1. ordered Mg0.5Cd0.5Te (space group P-4m2): PET-MAD-S 1.6+D3(BJ) (machine-learned potential) ΔEf -0.81 eV per atom